rutile TiO2 (P42/mnm), Rh on Ti's site, charge +2, spin 3/2, about C2 symmetry, nucleus: O with 3 Ti at 1.95 to 1.98 Å, 3.53 Å from the atom with the most spin, mean of 4 alike / hybrid DFT (HSE06) (remark: the ground state is unsure) / ¹⁷O A-tensor eigenvalue of smallest magnitude 0.10 MHz / intermediate-magnitude principal value of the ¹⁷O hyperfine tensor -0.59 MHz / ¹⁷O A-tensor eigenvalue of largest magnitude -2.62 MHz / A_iso^core(¹⁷O) 0.83 MHz
aminated monoclinic HfO2(001) covered with bridging NH2 (3.8 per nm²) and bridging OH (3.8 per nm²), band of the wag of NH2 bonded to two Hf (mixed with the twist of NH2 bonded to two Hf; 2 modes per cell) at the reacting site before the step N-H* + MoO2Cl2 → N-MoO2Cl* + HCl, 1.1 nm² cell / DFT (PBEsol) (remark: not checked against measurements; rough, from few k-points) / per-cell infrared absorption intensity summed over x and y in the surface plane 550 km/mol
bond cleavage in Ta(CH3O)4(NH3)* yielding Ta(CH3O)4(NH2)* + H* on ε-TaN(10-11) terminated by N atoms / optB88-vdW//rev-vdW-DF2 (remark: the same calculation in rev-vdW-DF2 missed its lab check) / intrinsic activation energy of the surface step, from the adsorbed reactant 0.99 eV
hexagonal aluminum nitride (P6_3mc, No. 186), interstitial Ni at the threading screw (c-type) dislocation, Burgers vector [0001], line along [0001], lowest core structure found, one defect per 10.0 Å of line / HSE06 on r2SCAN geometries (remark: not checked against measurements) / (0/-2) transition level above the bulk valence band maximum for the defect in bulk material 5.52 eV
Mo(NH3)P(PF3)3* decomposition to Mo(NH3)(PF3)3* + P* over Mo/N-terminated β-Mo2N(001) / optB88-vdW//rev-vdW-DF2 (remark: the same calculation in rev-vdW-DF2 missed its lab check; the barrier may be too low, as DFT didn't follow the whole path) / intrinsic activation energy of the surface step, from the adsorbed reactant 0.25 eV
uncovered (111) face of iridium, Cl atom (bonded to 2 Ir of the surface) of the adsorbed product of the step MoCl4* → MoCl3* + Cl* (earlier: MoCl5 dissociates at its bond to Cl), coverage 0.98 per nm² / r2SCAN on r2SCAN+rVV10 geometries (remark: the product may have lower forms) / Cl Bader charge (ground state) -0.37 e / Bader atomic charge q(Cl) in the core-hole final state, hole charge counted 0.03 e / adsorbate Bader electron gain in the core-hole state (overstates charge transfer) 0.70
Cr adatom on Rh(110) / transition-state theory on PBEsol (remark: the same calculation in r2SCAN+rVV10 missed its lab check on barriers) / rate constant k_hop(25 °C) per path, second easiest direction 1.1e-09 s⁻¹ / rate constant k_hop(100 °C) per path, second easiest direction 2e-05 s⁻¹ / rate constant k_hop(250 °C) per path, second easiest direction 1.4 s⁻¹ / rate constant k_hop(400 °C) per path, second easiest direction 680 s⁻¹
uncovered (111) face of aluminum, O atom (bonded to C, and to Al of the surface) of intact adsorbed hexafluoroacetylacetone (enol), coverage 0.91 per nm² / r2SCAN on r2SCAN+rVV10 geometries / O Bader charge (ground state) -1.40 e / Bader atomic charge q(O) in the core-hole final state, hole charge counted -0.83 e / adsorbate Bader electron gain in the core-hole state (overstates charge transfer) 0.38